Simulation summary

crystal	symmetry	theory	result
Fe3Ni	P2/m	r²SCAN	spectral width of the hyperbolic regime 0.00 eV; average interband contribution to Im(ε) in the 800–2500 nm range 26
TlBaBr3	Cmcm	r2SCAN+SOC	hole-band spin splitting 0.00 meV; valence-band spin-splitting constant 0.00 eV Å; spin-orbit-induced spin splitting in the conduction band 0.00 meV; spin-splitting parameter α of the conduction band 0.00 eV Å
Ca3Ir2Ge4	C2/m	r²SCAN	average interband contribution to Im(ε) in the 800–2500 nm range 25
Sn(PO4)F	Pnma	r2SCAN shifted to the HSE06 gap	refractive index extrapolated to infinite wavelength 1.62; optical dielectric constant 2.63; index of refraction at 589 nm 1.64; static electronic birefringence 0.051; birefringence Δn at 589 nm 0.056; Abbe number Vd 64
MnThSe3	Cmcm	r²SCAN	magnetic moment per atom 0.00 μB/atom
ZrRhIn	P-62m	r²SCAN	Zr 4d PDOS at EF (states/eV/Zr atom) 0.82; Rh 4d PDOS at EF (states/eV/Rh atom) 0.54; In 5s PDOS at EF (states/eV/In atom) 0.021; In 5p PDOS at EF (states/eV/In atom) 0.57
Sr3Th2PuAs6	C2/m	r2SCAN+rVV10	DOS effective mass md* of the conduction band 8.3 m0; effective density of states in the conduction band at 300 K 6e+20 per cm³; energy difference from the first conduction band to the next with the same spin 0.04 eV; hole effective mass mh* 0.98 m0; density of states effective mass of holes 1.0 m0; valence-band effective DOS at 300 K 2.6e+19 per cm³
FeTcF6	P-1	r2SCAN+U	distance to the convex hull 0.0 meV atom⁻¹; ρ 4.23 g/cm3
La2USe5	Pnma	r2SCAN+rVV10	DOS effective mass md* of the conduction band 1.7 m0; effective density of states in the conduction band at 300 K 5.4e+19 per cm³; energy difference from the first conduction band to the next with the same spin 0.23 eV; hole effective mass mh* 2.1 m0; density of states effective mass of holes 3.0 m0; valence-band effective DOS at 300 K 1.3e+20 per cm³
Sr2YBiO6	C2/m	r²SCAN	electron effective mass m* 0.55 m0
BaAgAsS3	C2/m	r2SCAN+rVV10	Ag 4d electron count per atom (filled states) 9.8; band center ε_4d − E_VBM of occupied Ag states -3.24 eV; Ba 5p electron count per atom (filled states) 6.0; band center ε_5p − E_VBM of occupied Ba states -12.84 eV; As 4s electron count per atom (filled states) 1.7; band center ε_4s − E_VBM of occupied As states -10.88 eV
Ca2Pd3Bi	R-3m	r²SCAN	CIE 1976 lightness 82; a* 0.00; b* 7; C* 7
Hf2WAu	P4/mmm	r²SCAN	ε″ (interband, 0.5 eV) 58; ε″ (interband, 0.75 eV) 35; ε″ (interband, 1 eV) 22; ε″ (interband, 1.25 eV) 20; ε″ (interband, 1.5 eV) 18; ε″ (interband, 2 eV) 14
BaCu5In	I-4m2	r²SCAN	In 5p electron count per atom (filled states) 2.9; band center ε_5p − EF of occupied In states -3.08 eV
GdSn3	Pm-3m	r²SCAN	Gd 5d PDOS at EF (states/eV/Gd atom) 0.51; Gd 4f PDOS at EF (states/eV/Gd atom) 0.16; Sn 5s PDOS at EF (states/eV/Sn atom) 0.099; Sn 5p PDOS at EF (states/eV/Sn atom) 0.41
Ca3BN3	P63/m	r²SCAN	B 2p electron count per atom (filled states) 1.3; band center ε_2p − E_VBM of occupied B states -3.44 eV; N 2p electron count per atom (filled states) 4.6; band center ε_2p − E_VBM of occupied N states -1.74 eV
K3Ba2OsO6	C2/m	r²SCAN	E(VB) − E(VB−1) in the spin channel of the valence-band maximum 0.01 eV
La2NCl	R-3m	r²SCAN	reflectance at 450 nm 10 %; reflectance at 550 nm 47 %; reflectance at 633 nm 63 %; reflectance at 650 nm 64 %
Rb4Br3F	P2/c	r2SCAN+rVV10	calculated energy band gap 4.66 eV
K(H2)(SH)	Pmc21	r2SCAN+rVV10 shifted to the HSE06 gap	refractive index along the a axis at 589 nm 1.58; b-axis refractive index at 589 nm 1.66; index of refraction for c-polarized light (589 nm) 1.64
Ca2ZnIn	Fm-3m	r²SCAN	modulus of elasticity in shear 21.9 GPa; Young's modulus E 55.0 GPa; lateral contraction ratio ν 0.26; ρ 4.07 g/cm3; bulk modulus 37.7 GPa; universal anisotropic index 2.9
BaCu3Zn2	P6/mmm	r²SCAN	CIE 1976 lightness 86; a* 3; b* 20; C* 20
Ba3CuGa2	C2/c	r²SCAN	electric field gradient (EFG) Vzz at copper nuclei -5.34 ×10²¹ V/m²; EFG asymmetry (Cu) 0.06; size of the Cu NMR quadrupolar coupling CQ 28.4 MHz; highest NQR transition frequency for Cu 14.2 MHz; electric field gradient (EFG) Vzz at gallium nuclei -6.85 ×10²¹ V/m²; EFG asymmetry (Ga) 0.48
CaPd2Au	R-3m	r²SCAN	real part of the dielectric function at 633 nm -7.4; imaginary permittivity ε″ at 633 nm 21